When ordered WOI1.5Br2.5 (P1, triclinic) is calculated with DFT (LDA) (remark: doubtful: it includes the strain energy of another functional's geometry), the energy of mixing from WOBr4 and WOI4 in the I4 structure is 4.666 meV/atom.